Formula  Symmetry  Method  ΔE_f [eV per atom]
PbS2  I4/mcm  r2SCAN+rVV10  -0.42
Sr3Mn2O6(O2)  Cm  r2SCAN+U  -2.41